Simulation summary

Compound  Space group  Method  Wavelength of the dip in R(λ) [nm]  Reflectivity at the dip wavelength [%]
La5RhS4  #139  r2SCAN+rVV10  530  21
TiNbSe4  #10  r2SCAN+rVV10  490  23
Au2Zn2Ga  #59  r2SCAN  450  62
HfTa2N4  #63  r2SCAN  460  22
CoCu2Al8  #12  r2SCAN  550  64
ScRuPtGa  F-43m  r2SCAN  460  42
YCoIrB2  #119  r2SCAN  410  37
Ba2In7Ge  #115  r2SCAN  540  58
La2Ir  #164  r2SCAN+rVV10  500  33
1T-TaSe2  P-3m1  r2SCAN+rVV10  420  20
RuZnP  #62  r2SCAN  630  45
La3Pt3Bi4  #220  r2SCAN+rVV10  440  43
La2ZnO2  #139  r2SCAN  600  20
Y5Pd2Te  #140  r2SCAN  420  31
MgMoB4  #191  r2SCAN  570  45
Zr4In  Imma  r2SCAN  390  50